Calculated properties

According to BLYP, neutral F at an interstitial site in Ga5AlP3As3 [Pm] (24-atom cell, from the pure elements) (remark: doubtful: it includes the strain energy of another functional's geometry) has a formation enthalpy of -1.68 eV.
According to optB88-vdW, neutral antisite Se on the Sn sublattice in SnPtS2Se2 [P3m1] (24-atom cell, from the pure elements) (remark: doubtful: it includes the strain energy of another functional's geometry) has a formation enthalpy of 2.06 eV.
According to PBEsol+D3, neutral antisite Te on the In sublattice (next to 1 In, 2 Se and 1 Te) in In2Ga2S2TeSe [P31m] (24-atom cell, from the pure elements) (remark: doubtful: it includes the strain energy of another functional's geometry) has a formation enthalpy of 2.02 eV.
According to DFT (PBEsol), a neutral N-site vacancy (site 2 of 2) in Hf4CN3 [R-3m] (32-atom cell, from the pure elements) has a formation enthalpy of 3.65 eV.
At the RPBE level, a neutral Ga-site vacancy in GaNbS2Se2 [Pm] (24-atom cell, from the pure elements) (remark: doubtful: it includes the strain energy of another functional's geometry) shows a formation enthalpy of 2.01 eV.
According to DFT-LDA, neutral antisite Mo on the S sublattice (next to 3 Mo) in MoWS4 [P-6m2] (under -1% of biaxial strain in the (0001) plane, 24-atom cell, from the pure elements) (remark: doubtful: it includes the strain energy of another functional's geometry) has a formation enthalpy of 5.71 eV.
At the WC level, a neutral As-site vacancy (next to 4 Hf and 2 Mo) in HfMoAs2 [Imm2] (36-atom cell, from the pure elements) (remark: doubtful: it includes the strain energy of another functional's geometry) shows a formation enthalpy of 3.52 eV.
According to PET-OMat-S (machine-learned potential), a neutral Ga vacancy (site 1 of 4) in Ga4AlPAs4 [Cm] (30-atom cell, from the pure elements) has a formation enthalpy of 3.22 eV.
According to PET-OMat-S (machine-learned potential), a neutral As-site vacancy (next to 1 Al and 3 Ga) in Ga2AlAs3 [Cm] (under -1% of biaxial strain in the (001) plane, 30-atom cell, from the pure elements) has a formation enthalpy of 2.94 eV.
At the LAK level, neutral antisite Nb on the Al sublattice (site 2 of 2) in Al4TaNb3O16 [Immm] (24-atom cell, from the pure elements) (remark: doubtful: it includes the strain energy of another functional's geometry) shows a formation enthalpy of 1.51 eV.
According to DFT (PBE), neutral antisite Al on the Ga sublattice in In2GaAlO6 [R3] (40-atom cell, from the pure elements) has a formation enthalpy of -2.69 eV.
According to DFT (PBE), neutral antisite Ta on the Nb sublattice (site 1 of 2) in Ti4TaNb2Al9 [Pmmm] (32-atom cell, from the pure elements) (remark: doubtful: it includes the strain energy of another functional's geometry) has a formation enthalpy of 0.15 eV.
At the vdW-DF-C09 level, a neutral Te-site vacancy in In4TeSeS2 [P3m1] (32-atom cell, from the pure elements) (remark: doubtful: it includes the strain energy of another functional's geometry) shows a formation enthalpy of 1.25 eV.
At the DFT (PBEsol) level, a neutral N-site vacancy (next to 6 Sc) in Sc2AlN3 [P-3m1] (24-atom cell, from the pure elements) shows a formation enthalpy of 4.21 eV.
At the PET-OMat-S (machine-learned potential) level, a neutral Sn-site vacancy in SnSi3Ge4 [P-43m] (32-atom cell, from the pure elements) shows a formation enthalpy of 2.31 eV.
At the MACE-MPA-0 (machine-learned potential) level, neutral O at an interstitial site in Ta2BP [R-3m] (28-atom cell, from the pure elements) shows a formation enthalpy of -0.38 eV.
At the SevenNet-0+D3(BJ) (machine-learned potential) level, neutral antisite Ca on the Sn sublattice in Ca3SnSe4 [Pmmm] (32-atom cell, from the pure elements) shows a formation enthalpy of -3.41 eV.
According to DFT (PBEsol), a neutral Ta-on-Si antisite (site 4 of 4) in TaSi2C3 [P3m1] (48-atom cell, from the pure elements) has a formation enthalpy of 0.74 eV.
At the r2SCAN meta-GGA level, a neutral N vacancy (next to 1 Hf, 3 Nb and 2 Ta) in HfTaNb4N6 [Pm] (24-atom cell, from the pure elements) shows a formation enthalpy of 3.00 eV.
At the DFT (PBE) level, a neutral Y interstitial in half-Heusler YNiBi [F-43m] (24-atom cell, from the pure elements) (remark: doubtful: it includes the strain energy of another functional's geometry) shows a formation enthalpy of 3.69 eV.
At the DFT (PBEsol) level, a neutral Pd-site vacancy in FePdSi4 [R-3m] (24-atom cell, from the pure elements) shows a formation enthalpy of 2.89 eV.
According to DFT (PBE), neutral interstitial Se in WMoS2Se2 [P-6m2] (24-atom cell, from the pure elements) (remark: doubtful: it includes the strain energy of another functional's geometry) has a formation enthalpy of 4.40 eV.
According to MACE-MPA-0 (machine-learned potential), neutral H at an interstitial site in K2TaNbO6 [P4/mmm] (40-atom cell, from the pure elements) has a formation enthalpy of 2.45 eV.
According to SevenNet-l3i5 (machine-learned potential), a neutral Fe-on-Ni antisite (site 2 of 2) in FeCoNi2B4 [Pm] (32-atom cell, from the pure elements) has a formation enthalpy of -0.24 eV.
At the PET-OMat-S+D3(BJ) (machine-learned potential) level, a neutral O-site vacancy in magnesium oxide [Fm-3m] (54-atom cell, Mg-rich) shows a formation enthalpy of 1.67 eV.
According to DFT (PBEsol), a neutral N-site vacancy (site 1 of 4) in α-silicon nitride [P31c] (28-atom cell, N-rich) (remark: doubtful) has a formation enthalpy of 5.67 eV.
At the optB88-vdW level, a neutral Te vacancy (site 3 of 3) in monoclinic GaTe [C2/m] (36-atom cell, Ga-rich) (remark: doubtful: it includes the strain energy of another functional's geometry) shows a formation enthalpy of 1.32 eV.
At the DFT (PBEsol) level, a neutral As-on-Ga antisite in CuPt-ordered InGaAs2 [R3m] (28-atom cell, from the pure elements) shows a formation enthalpy of 1.73 eV.
According to DFT-LDA, a neutral Zn-on-Sn antisite in ZnSnN2 [R3m] (28-atom cell, from the pure elements) (remark: doubtful: it includes the strain energy of another functional's geometry) has a formation enthalpy of 1.27 eV.
According to optB88-vdW, a neutral Te-on-Se antisite (site 4 of 4) in In2TeSe [P1] (32-atom cell, from the pure elements) (remark: doubtful: it includes the strain energy of another functional's geometry) has a formation enthalpy of 0.62 eV.
At the PET-MAD-S 1.6 (machine-learned potential) level, neutral interstitial Si in GeSiO4 [C2221] (24-atom cell, from the pure elements) shows a formation enthalpy of 3.20 eV.
According to DFT-LDA, neutral antisite Pt on the Ti sublattice in Ti2PtAu [P4/mmm] (32-atom cell, from the pure elements) (remark: doubtful: it includes the strain energy of another functional's geometry) has a formation enthalpy of 0.11 eV.